- 10^19.8 cm⁻³ Zn-doped GaAs from growth at 695 °C and anion share 0.9: VASP (PBEsol with hybrid band edges) (remark: in holes, at the solubility limit) log₁₀(doping limit/cm⁻³) 19.82